Computed values

the aqueous cleavage of the Ge-Ge bond of Ge(OGeH3)(GeH3)2-GeH3 (a cluster model of germanium under its native oxide) by HF2⁻ (3 further explicit waters, etchant at 1 mol/L, direct path with no adduct) was studied in ωB97M-V/SMD//B3LYP-D4 (remark: this method missed its lab check), where its electronic energy of the pre-reaction complex with respect to the separated reactants equals -40.6 kJ mol⁻¹, its electronic energy of the first transition state relative to the separated reactants (Ge-F forms and Ge-Ge breaks) equals 56.1 kJ/mol, its ΔE$_{elec}$ of the intermediate (bond ruptured, new substituent on the central atom) relative to infinitely separated reactants equals 53.4 kJ mol⁻¹, its relative electronic energy of TS2 (H transfer, separated reactants as zero) equals 70.4 kJ mol⁻¹ and its E$_{el}$(product complex) − E$_{el}$(separated reactants) equals -50.4 kJ mol⁻¹.
the aqueous oxidation of the Ge-H bond of GeH(SiH$_3$)$_2$-H (a SiGe cluster model) by peracetic acid with HF (1 mol dm⁻³ preassociated etchant, 3 further water molecules treated explicitly, oxidation in one elementary step) was studied in ωB97M-V/SMD//B3LYP-D4 (remark: this method missed its lab check), where its electronic energy of the pre-reaction complex with respect to the separated reactants equals -23.3 kJ mol⁻¹ and its E$_{el}$(product complex) − E$_{el}$(separated reactants) equals -392.6 kJ mol⁻¹.
Within ωB97M-V/SMD//B3LYP-D4, the aqueous-phase H$_3$PO$_4$ attack that cleaves the Sn–O bond of the Sn-silicate model cluster Sn(OH)$_3$-OSi(OH)$_3$ (3 additional explicit H₂O, etchant at 1 mol L⁻¹, path starting with binding of the new group at the metal center) (remark: this method missed its lab check; includes the metal's uptake of water; the metal may hold too few waters; forms with a further bridge, which can be much lower, were left out) is found to have an electronic energy of the pre-reaction complex with respect to the separated reactants of -132.8 kJ mol⁻¹ and an E$_{elec}$ rel. to isolated reactants (TS1, Sn-O formation/H transfer) of -93.5 kJ mol⁻¹.
Within ωB97M-V/SMD//B3LYP-D4, the aqueous cleavage of the Si-O bond of Si(OH)F2-OSi(OH)3 (a cluster model of SiO2) by water (helped by NH3) (3 further explicit waters, etchant at 1 mol/L, associative path) (remark: this method missed its lab check) is found to have an electronic energy of the pre-reaction complex with respect to the separated reactants of -96.7 kJ mol⁻¹, an E$_{elec}$ rel. to isolated reactants (TS1, Si-O formation/H transfer) of -62.6 kJ mol⁻¹, an electronic energy change on forming the intermediate adduct from the isolated reactants of -118.2 kJ mol⁻¹, an electronic energy of the silicon–oxygen bond cleavage transition state (TS2) referenced to the infinitely separated reactants of -52.3 kJ mol⁻¹ and an E$_{el}$(product complex) − E$_{el}$(separated reactants) of -78.0 kJ mol⁻¹.
Within ωB97M-V/SMD//B3LYP-D4, Ge cluster model Ge(GeH$_3$)(OH)F-GeH$_3$ undergoing Ge-Ge oxidation by peroxyacetic acid in water (stepwise oxidation mechanism, 3 additional explicit waters, etchant concentration 1 mol/L) (remark: this method missed its lab check) is found to have an electronic energy of the pre-reaction complex with respect to the separated reactants of -44.5 kJ mol⁻¹, an electronic energy ΔE of transition state 1 (3 hydrogen transfers and Ge–O bond formation) referenced to the free reactants of -3.4 kJ mol⁻¹, an electronic energy change on forming the intermediate adduct from the isolated reactants of -19.9 kJ mol⁻¹ and an E$_{el}$(product complex) − E$_{el}$(separated reactants) of -427.4 kJ mol⁻¹.
Within ωB97M-V/SMD//B3LYP-D4, the aqueous cleavage of the Si-N bond of Si(OH)3-NHSiH3 (a cluster model of silicon nitride) by F⁻ (4 further explicit waters, etchant at 1 mol/L, associative path) (remark: this method missed its lab check) is found to have an electronic energy of the pre-reaction complex with respect to the separated reactants of -62.4 kJ mol⁻¹, an electronic energy of transition state 1 (silicon–fluorine bond formation) referenced to the infinitely separated reactants of -38.9 kJ mol⁻¹, an electronic energy of the first intermediate (adduct) relative to the separated reactants of -54.4 kJ mol⁻¹, a relative electronic energy of TS2 (H transfer, separated reactants as zero) of -15.3 kJ mol⁻¹, an electronic energy of the second intermediate (adduct) relative to the isolated reactants of -26.3 kJ mol⁻¹ and an electronic energy of the third transition state (hydrogen transfer) with respect to the separated reactants of -20.0 kJ mol⁻¹.
HF$_2$⁻-mediated Si–Si scission of SiF$_3$-Si(SiH$_3$)$_2$GeH$_3$ (a cluster representing SiGe) in aqueous medium (3 additional explicit H₂O, etchant at 1 mol L⁻¹, associative reaction path) was studied in ωB97M-V/SMD//B3LYP-D4 (remark: this method missed its lab check), where its electronic energy of the pre-reaction complex with respect to the separated reactants equals -41.5 kJ mol⁻¹, its electronic energy of the first intermediate (adduct) relative to the separated reactants equals -82.0 kJ mol⁻¹, its relative electronic energy of TS2 (Si-F forming and H transfer) vs. separated reactants equals -66.6 kJ mol⁻¹, its electronic energy of the second intermediate (adduct) relative to the isolated reactants equals -97.5 kJ mol⁻¹, its electronic energy of the third transition state relative to the separated reactants (Si-Si breaks) equals -63.8 kJ/mol and its ΔE$_{el}$ of INT3 relative to the separated reactants, bond broken and new group on the center equals -73.7 kJ mol⁻¹.
the aqueous cleavage of the Ge-Ge bond of Ge(OGeH3)2(GeH3)-GeH3 (a cluster model of germanium under its native oxide) by F⁻ (direct mechanism with no adduct intermediate, 3 additional explicit waters, etchant concentration 1 mol/L) was studied in ωB97M-V/SMD//B3LYP-D4 (remark: this method missed its lab check), where its electronic energy of the pre-reaction complex with respect to the separated reactants equals -45.3 kJ mol⁻¹, its electronic energy of the first intermediate relative to the separated reactants (with the bond broken and a new group on the center) equals 26.3 kJ/mol, its E$_{elec}$ rel. to isolated reactants (2nd intermediate, bond broken, new group on centre) equals 33.9 kJ mol⁻¹, its electronic energy of the third transition state (hydrogen transfer) with respect to the separated reactants equals 56.1 kJ mol⁻¹ and its E$_{el}$(product complex) − E$_{el}$(separated reactants) equals -45.9 kJ mol⁻¹.
water attack on the Si-O linkage in the SiF$_3$-OSi(OH)$_3$ cluster (a model of SiO$_2$), assisted by acetic acid, in aqueous solution (3 additional explicit H₂O, etchant at 1 mol L⁻¹, associative reaction path) was studied in ωB97M-V/SMD//B3LYP-D4 (remark: this method missed its lab check), where its electronic energy of the pre-reaction complex with respect to the separated reactants equals -53.9 kJ mol⁻¹, its electronic energy of transition state 1 (silicon–oxygen bond formation) referenced to the infinitely separated reactants equals -52.7 kJ mol⁻¹, its electronic energy of the first intermediate (adduct) relative to the separated reactants equals -68.1 kJ mol⁻¹, its relative electronic energy of TS2 (Si–O bond forming, separated reactants = 0) equals -48.3 kJ mol⁻¹, its electronic energy of the second intermediate (adduct) relative to the isolated reactants equals -78.8 kJ mol⁻¹ and its ΔE‡ of TS3 for 2 H transfers, measured from the separated reactants equals -39.9 kJ mol⁻¹.
the aqueous cleavage of the Ge-Ge bond of Ge(GeH3)2(OH)-GeH3 (a cluster model of germanium) by HF2⁻ with NH4⁺ (3 further explicit waters, etchant at 1 mol/L, its parts already together, direct path with no adduct) was studied in ωB97M-V/SMD//B3LYP-D4 (remark: this method missed its lab check), where its electronic energy of the pre-reaction complex with respect to the separated reactants equals -43.1 kJ mol⁻¹, its electronic energy of the first transition state relative to the separated reactants (Ge-F forms, Ge-Ge breaks and H transfer) equals 68.1 kJ/mol, its ΔE$_{elec}$ of the intermediate (bond ruptured, new substituent on the central atom) relative to infinitely separated reactants equals 66.6 kJ mol⁻¹, its second-step (2 H transfers) transition-state electronic energy relative to the reactants at infinite separation equals 76.9 kJ mol⁻¹ and its E$_{el}$(product complex) − E$_{el}$(separated reactants) equals -40.2 kJ mol⁻¹.
the scission of the B–O bond in the borosilicate glass model cluster B(OH)$_2$-OSi(OH)$_3$ by aqueous HF$_2$⁻ (4 additional explicit H₂O, etchant at 1 mol L⁻¹, associative reaction path) was studied in ωB97M-V/SMD//B3LYP-D4 (remark: this method missed its lab check), where its electronic energy of the pre-reaction complex with respect to the separated reactants equals -59.9 kJ mol⁻¹, its E$_{elec}$ rel. to isolated reactants (TS1, B-F formation/H transfer) equals -37.8 kJ mol⁻¹, its electronic energy change on forming the intermediate adduct from the isolated reactants equals -68.2 kJ mol⁻¹, its E$_{elec}$(TS2, B–O breaking and H transfer) − E$_{elec}$(separated reactants) equals -39.6 kJ mol⁻¹ and its E$_{el}$(product complex) − E$_{el}$(separated reactants) equals -55.3 kJ mol⁻¹.
Hf–O bond cleavage of the Hf(OH)$_3$–OAl(OH)$_2$(H$_2$O) cluster (a doped/mixed HfO$_2$ model) by HF plus H$_3$O⁺ in water (3 more waters included explicitly, 1 mol dm⁻³ etchant with its components already associated, metal first takes up the new ligand) was studied in ωB97M-V/SMD//B3LYP-D4 (remark: this method missed its lab check; includes the metal's uptake of water; the metal may hold too few waters; forms with a further bridge, which can be much lower, were left out), where its electronic energy of the pre-reaction complex with respect to the separated reactants equals -212.1 kJ mol⁻¹ and its electronic energy of transition state 1 (hafnium–fluorine bond formation) referenced to the infinitely separated reactants equals -182.9 kJ mol⁻¹.
Within ωB97M-V/SMD//B3LYP-D4, the aqueous cleavage of the Al-O bond of AlF2(H2O)-OAl(OH)2(H2O) (a cluster model of Al2O3) by H2O2 (keeping its O-O bond) (3 further explicit waters, etchant at 1 mol/L, a path on which the metal first binds the new group) (remark: this method missed its lab check; includes the metal's uptake of water; the metal may hold too few waters; forms with a further bridge, which can be much lower, were left out) is found to have an electronic energy of the pre-reaction complex with respect to the separated reactants of -116.1 kJ mol⁻¹, a ΔE$_{el}$(INT1, bond intact, new non-aqua ligand on the metal) vs. separated reactants of -102.2 kJ mol⁻¹, a second-step (2 H transfers) transition-state electronic energy relative to the reactants at infinite separation of -72.1 kJ mol⁻¹, a second-intermediate electronic energy (bond not yet cleaved, incoming non-water group coordinated to the metal, zero at infinitely separated reactants) of -106.4 kJ mol⁻¹ and a third-step (Al–O bond scission) transition-state electronic energy relative to the reactants at infinite separation of -65.9 kJ mol⁻¹.
Within ωB97M-V/SMD//B3LYP-D4, Si–N bond cleavage by water, assisted by acetic acid, in the aqueous phase for the silicon nitride cluster Si(NHSiH$_3$)$_2$(OH)–NHSiH$_3$ (3 additional explicit H₂O, etchant at 1 mol L⁻¹, associative reaction path) (remark: this method missed its lab check) is found to have an electronic energy of the pre-reaction complex with respect to the separated reactants of -40.2 kJ mol⁻¹, an E$_{elec}$ rel. to isolated reactants (TS1, Si-O formation/H transfer) of -14.0 kJ mol⁻¹, an electronic energy change on forming the intermediate adduct from the isolated reactants of -46.1 kJ mol⁻¹, an electronic energy of the silicon–nitrogen bond cleavage transition state (TS2) referenced to the infinitely separated reactants of -38.3 kJ mol⁻¹ and an E$_{el}$(product complex) − E$_{el}$(separated reactants) of -76.0 kJ mol⁻¹.
Within ωB97M-V/SMD//B3LYP-D4, the aqueous cleavage of the Si-Si bond of SiH(SiH3)(OH)-SiH3 (a cluster model of silicon) by HF2⁻ with NH4⁺ (3 further explicit waters, etchant at 1 mol/L, its parts already together, associative path) (remark: this method missed its lab check) is found to have an electronic energy of the pre-reaction complex with respect to the separated reactants of -33.4 kJ mol⁻¹, an electronic energy ΔE of transition state 1 (2 hydrogen transfers and Si–F bond formation) referenced to the free reactants of 0.3 kJ mol⁻¹, an electronic energy change on forming the intermediate adduct from the isolated reactants of -21.2 kJ mol⁻¹, a ΔE$_{el}$ of the second saddle point vs. separated reactants, Si-Si breaks and 3 H transfers of 23.0 kJ mol⁻¹ and an E$_{el}$(product complex) − E$_{el}$(separated reactants) of -160.8 kJ mol⁻¹.
Si–Si bond cleavage in the silicon cluster model SiH$_3$-SiH$_3$ by OH⁻ in aqueous solution (no additional explicit waters, 1 M etchant, associative pathway) was studied in ωB97M-V/SMD//B3LYP-D4 (remark: this method missed its lab check; with so few waters the separated reactants lie too high, so the etchant seems too reactive), where its electronic energy of the pre-reaction complex with respect to the separated reactants equals -7.0 kJ mol⁻¹, its electronic energy of the first intermediate (adduct) relative to the separated reactants equals -50.7 kJ mol⁻¹, its E$_{elec}$ rel. to isolated reactants (2nd intermediate, bond broken, new group on centre) equals -60.7 kJ mol⁻¹, its electronic energy of the third transition state (hydrogen transfer) with respect to the separated reactants equals -42.0 kJ mol⁻¹ and its E$_{el}$(product complex) − E$_{el}$(separated reactants) equals -127.7 kJ mol⁻¹.
the aqueous oxidation of the Si-P bond of Si(OH)3-PH2 (a cluster model of phosphorus-doped silicon) by H2O2 (3 further explicit waters, etchant at 1 mol/L, multistep oxidation) was studied in ωB97M-V/SMD//B3LYP-D4 (remark: this method missed its lab check), where its electronic energy of the pre-reaction complex with respect to the separated reactants equals -43.8 kJ mol⁻¹, its E$_{elec}$ rel. to isolated reactants (TS1, Si-O formation/H transfer) equals 15.4 kJ mol⁻¹, its electronic energy change on forming the intermediate adduct from the isolated reactants equals 16.2 kJ mol⁻¹, its electronic energy of the second transition state relative to the separated reactants (P-O forms, Si-P breaks, O-O breaks and 2 H transfers) equals 48.8 kJ/mol and its E$_{el}$(product complex) − E$_{el}$(separated reactants) equals -471.9 kJ mol⁻¹.
Within ωB97M-V/SMD//B3LYP-D4, acid hydrolytic scission of the B–N bond in B(NH$_2$)$_2$–NHB(NH$_2$)$_2$ by H$_3$O⁺ in water (boron nitride cluster model) (3 additional explicit H₂O, etchant at 1 mol L⁻¹, associative reaction path) (remark: this method missed its lab check) is found to have an electronic energy of the pre-reaction complex with respect to the separated reactants of -89.8 kJ mol⁻¹, an electronic energy of transition state 1 (boron–oxygen bond formation) referenced to the infinitely separated reactants of -62.8 kJ mol⁻¹, an electronic energy of the first intermediate (adduct) relative to the separated reactants of -77.7 kJ mol⁻¹, a relative electronic energy of TS2 (H transfer, separated reactants as zero) of -64.1 kJ mol⁻¹, an electronic energy of the second intermediate (adduct) relative to the isolated reactants of -108.9 kJ mol⁻¹ and an electronic energy of the third transition state (hydrogen transfer) with respect to the separated reactants of -98.1 kJ mol⁻¹.
aqueous-phase rupture of the Si–O linkage in Si(OH)$_3$-OGe(OH)$_3$, a cluster mimicking the oxide on SiGe, by H$_3$PO$_4$ in the presence of H$_3$O⁺ (1 M pre-complexed etchant, +3 explicit H2O, associative route) was studied in ωB97M-V/SMD//B3LYP-D4 (remark: this method missed its lab check), where its electronic energy of the pre-reaction complex with respect to the separated reactants equals -61.0 kJ mol⁻¹, its electronic energy of transition state 1 (silicon–oxygen bond formation) referenced to the infinitely separated reactants equals -40.1 kJ mol⁻¹, its electronic energy of the first intermediate (adduct) relative to the separated reactants equals -42.1 kJ mol⁻¹, its relative electronic energy of TS2 (H transfer, separated reactants as zero) equals -17.0 kJ mol⁻¹, its electronic energy of the second intermediate (adduct) relative to the isolated reactants equals -24.1 kJ mol⁻¹ and its third-step (Si–O bond scission) transition-state electronic energy relative to the reactants at infinite separation equals -24.4 kJ mol⁻¹.
the cleavage of the Si–H bond in Si(SiH$_3$)$_3$-H (Si cluster model) by aqueous HF$_2$⁻ (2 additional explicit H₂O, etchant at 1 mol L⁻¹, associative reaction path) was studied in ωB97M-V/SMD//B3LYP-D4 (remark: this method missed its lab check), where its electronic energy of the pre-reaction complex with respect to the separated reactants equals -17.7 kJ mol⁻¹, its electronic energy of transition state 1 (silicon–fluorine bond formation) referenced to the infinitely separated reactants equals 23.7 kJ mol⁻¹, its electronic energy change on forming the intermediate adduct from the isolated reactants equals 12.8 kJ mol⁻¹, its electronic energy of TS2 (Si–H bond cleavage and H transfer) relative to separated reactants equals 49.2 kJ mol⁻¹ and its E$_{el}$(product complex) − E$_{el}$(separated reactants) equals -66.0 kJ mol⁻¹.
Within ωB97M-V/SMD//B3LYP-D4, the aqueous WO$_2$(OH)-OWO$_2$OH + H$_3$PO$_4$ reaction (W–O cleavage, WO$_3$ cluster model) (6 additional explicit H₂O, etchant at 1 mol L⁻¹, path starting with binding of the new group at the metal center) (remark: this method missed its lab check; includes the metal's uptake of water; the metal may hold too few waters; forms with a further bridge, which can be much lower, were left out) is found to have an electronic energy of the pre-reaction complex with respect to the separated reactants of -139.9 kJ mol⁻¹, an electronic energy of transition state 1 (tungsten–oxygen bond formation) referenced to the infinitely separated reactants of -120.2 kJ mol⁻¹, a ΔE$_{el}$ of the intermediate vs. separated reactants (scissile bond intact, new non-aqua ligand on the metal) of -146.7 kJ mol⁻¹ and an E$_{el}$(product complex) − E$_{el}$(separated reactants) of -137.2 kJ mol⁻¹.
the aqueous Si(OH)$_3$-OSi(OH)$_2$F + H$_3$PO$_4$ reaction (Si–O cleavage, SiO$_2$ cluster model) (3 additional explicit H₂O, etchant at 1 mol L⁻¹, associative reaction path) was studied in ωB97M-V/SMD//B3LYP-D4 (remark: this method missed its lab check), where its electronic energy of the pre-reaction complex with respect to the separated reactants equals -71.8 kJ mol⁻¹, its electronic energy ΔE of transition state 1 (2 hydrogen transfers and Si–O bond formation) referenced to the free reactants equals -20.5 kJ mol⁻¹, its electronic energy of the first intermediate (adduct) relative to the separated reactants equals -47.3 kJ mol⁻¹, its relative electronic energy of TS2 (H transfer, separated reactants as zero) equals -25.4 kJ mol⁻¹, its electronic energy of the second intermediate (adduct) relative to the isolated reactants equals -33.2 kJ mol⁻¹ and its electronic energy of TS3 (Si–O bond cleavage and H transfer) relative to separated reactants equals -4.2 kJ mol⁻¹.
Within ωB97M-V/SMD//B3LYP-D4, Ge–O bond cleavage in Ge(OH)$_3$-OGe(OH)$_3$ (a cluster model of GeO$_2$) by OH⁻ in aqueous solution (no additional explicit waters, 1 M etchant, associative pathway) (remark: this method missed its lab check; with so few waters the separated reactants lie too high, so the etchant seems too reactive) is found to have an electronic energy of the pre-reaction complex with respect to the separated reactants of -107.8 kJ mol⁻¹, an E$_{elec}$ rel. to isolated reactants (TS1, Ge-O formation/H transfer) of -89.6 kJ mol⁻¹, an electronic energy change on forming the intermediate adduct from the isolated reactants of -131.5 kJ mol⁻¹, an electronic energy of the germanium–oxygen bond cleavage transition state (TS2) referenced to the infinitely separated reactants of -94.9 kJ mol⁻¹ and an E$_{el}$(product complex) − E$_{el}$(separated reactants) of -101.9 kJ mol⁻¹.
the aqueous cleavage of the Al-O bond of AlF2(H2O)-OAl(OH)2(H2O) (a cluster model of Al2O3) by HF2⁻ (3 further explicit waters, etchant at 1 mol/L, a path on which the metal first binds the new group) was studied in ωB97M-V/SMD//B3LYP-D4 (remark: this method missed its lab check; includes the metal's uptake of water; the metal may hold too few waters; forms with a further bridge, which can be much lower, were left out), where its electronic energy of the pre-reaction complex with respect to the separated reactants equals -118.1 kJ mol⁻¹, its electronic energy ΔE of transition state 1 (2 hydrogen transfers and Al–F bond formation) referenced to the free reactants equals -93.1 kJ mol⁻¹ and its second-intermediate electronic energy (bond not yet cleaved, incoming non-water group coordinated to the metal, zero at infinitely separated reactants) equals -171.2 kJ mol⁻¹.